1. polar orthorhombic HfO2 [#29], silicon–silicon defect pair (Si_{Hf}–Si_{Hf}), charge +1, spin 1/2, about C1 symmetry, nucleus: O with 1 Si at 1.65 Å and 2 Hf at 2.17 to 2.31 Å, 2.53 Å from the atom with the most spin: HSE06 hybrid DFT (remark: a lower, rearranged state exists; the electron may be partly the host's own) net p spin on the atom (in its PAW sphere) 0.055 electrons
2. corundum (Al2O3), nitrogen–silicon defect pair (N_{O}–Si_{Al}), charge +1, spin 1/2, about C1 symmetry, nucleus: O with 1 Si at 1.86 Å and 3 Al at 1.89 to 2.01 Å, 2.56 Å from the atom with the most spin: HSE06 hybrid DFT net p spin on the atom (in its PAW sphere) 0.026 electrons